Crystal; Space group; System; Functional; Remark; Result
monoclinic CdHg5S3Se3; Cm, no. 8; -; Stillinger-Weber (force field); -; "transverse speed of sound in a polycrystal 1.755 km/s; elastic Debye temperature 196.5 K"
orthorhombic Ga3B2As5; Imm2, no. 44; -; HSE06; -; "computed widest gap near the Fermi level 1.337 eV; computed gap between filled and empty levels 1.337 eV"
tetragonal ordered Cd0.8Hg0.2Se; I-4m2, no. 119; -; PET-OMat-S (machine-learned potential); -; "elastic constant C44 21.65 GPa; Poisson's ratio (Hill average) 0.346; longitudinal speed of sound in a polycrystal 3.317 km/s; transverse speed of sound in a polycrystal 1.608 km/s; elastic Debye temperature 172.9 K"
Ru4Ni3 intermetallic; -; (100)-oriented slab, about 8 Å thick ({221} on the underlying cubic axes), with Ir for the outermost Ru; HSE06; -; computed band gap 0.00 eV
tetragonal Ti5Ni3 intermetallic; P4/mmm, no. 123; (110) face, 4.2 Å film; r2SCAN; -; surface energy 1.93 J/m2
Zr3TiO8; Cm; -; PBEsol; -; volume 14.0 Å³/atom
rhombohedral LaAg2Zn intermetallic; R-3m, no. 166; neutral Zn-on-La antisite, 32-atom cell, from the pure elements; r2SCAN; -; formation energy 1.94 eV
tetragonal ordered Sr4As0.5P2.5; I-4, no. 82; neutral P monovacancy (site 2 of 2), 28-atom cell; MGGAC; -; density of states within about 0.4 eV of the Fermi level 0.498 states/eV per atom
rhombohedral Co3NiCu3 intermetallic; R3m, no. 160; (11-20) face, 4.9 Å film; PBEsol; -; net magnetic moment 0.85 μB/atom
tetragonal In6Te2SeS12; I4/m, no. 87; -; r2SCAN; -; "hole mass (harmonic mean over directions) 1.772 m_e; energy of mixing from In2TeS4 and In2SeS4 in the I4/m structure 2.975 meV/atom"
Ag2ZnBr4; P-42m; -; PBEsol; -; elastic Debye temperature 110.1 K
CaF2-type platinum dialuminide; -; Li replacing Al, 1 in 16; HISS; -; density of states within about 0.4 eV of the Fermi level 0.327 states/eV per atom
Be2SnGeP4; I-4; -; PBEsol; -; bulk modulus 84 GPa
α-MoO3; Pnma; Ge substituting for Mo, 25% Ge; optB88-vdW; -; "net spin moment of the cell 2 μB; largest spin moment on one atom 0.948 μB"
monoclinic Ca2Nb3O8 (calcium niobium oxide); C2/m, no. 12; -; AM05; doubtful: a missing or small moment may come from starting with too little spin, or none; density of states within about 0.4 eV of the Fermi level 0.299 states/eV per atom
trigonal Y3IrRhPtZn3; P3, no. 143; Ag replacing Rh, 1 in 6; MACE-MPA-0 (machine-learned potential); -; substitution energy 1.12 eV